Y-Au-In compound Y3Au2In in P4/mmm | WC (remark: without LO-TO splitting) | highest optical phonon frequency at Γ: 174 1/cm
indium gallium aluminum oxide (In5GaAl2O12) in P1, under biaxial strain of +1% in the (100) plane | PET-OMAD-S (machine-learned potential) | mean atomic volume: 11.6 Å^3/atom
InGaSTe in P-3m1, under biaxial strain of -0.5% in the (0001) plane | LDA | strain energy per atom: 0.337 meV/atom | mean biaxial stress (tension positive): -0.414 GPa
diplatinum silicide in I4/mmm, under biaxial strain of +2.4% in the (100) plane | BLYP | softest optical mode frequency at q = 0 (negative if unstable): 94.43 1/cm